DFT results

Crystal  Symmetry  Method  Remark  net magnetic moment μ [μB/atom]
HfTiAu2  C2/m  DFT-PBEsol  doubtful: it relaxed to a cell whose proportions differ from the given one's by over 8%  0.26